DFT results

formula & space group & functional & effective mass of electrons [m₀] \\
\hline
MgMnBr$_6$ & P$\bar{3}$1m & r2SCAN+U+rVV10 & 2.60 \\
double perovskite NaPr$_2$IrO$_6$ & - & r2SCAN & 10.00 \\
Ba2NF & R3m & r2SCAN & 0.73 \\
C$_{10}$H$_4$N$_2$S$_4$ & P2$_1$/c & r2SCAN+rVV10 & 5.70 \\
CoHfCl$_6$ & C2/c & r2SCAN+U+rVV10 & 14.00 \\
LiTlPtO$_4$ & Imma & r2SCAN & 0.63 \\
CaCuAs$_2$O$_7$ & P2$_1$/c & r2SCAN & 26.00 \\
SrAl$_2$SiO$_3$N$_2$ & P2$_1$2$_1$2$_1$ & r2SCAN & 0.40 \\
Ba$_4$AsPO & Cmcm & r2SCAN+rVV10 & 0.30 \\
LiSrAcS$_3$ & P2$_1$/m & r2SCAN+rVV10 & 0.53 \\
NaCm(SeO$_4$)$_2$ & P$\bar{1}$ & r2SCAN & 0.55 \\
Li$_4$PmTm$_3$Se$_8$ & R$\bar{3}$m & r2SCAN & 0.49 \\